Computed values

Formula; Case; Theory; Remark; Hafnium 4f7/2 core-electron binding energy shift (ΔCEBE) from the same level in the substrate [eV]
amorphous HfO2 with 6.7 OH groups/nm²; "surface Hf atom (bonded to 6 O, and to I of the adsorbate; 3.2 Å below the adsorbate-free surface's top heavy atom) beside reacted SiI4 (split into I3Si (on O) and I (on Hf)), surface coverage 0.84 nm⁻²"; PBEsol ΔSCF on r2SCAN+rVV10 geometries; "its lab check passed, but had no case like this; one small patch, and a learned potential made the glass; other products may be lower; less sure for a transition metal in a compound"; 0.28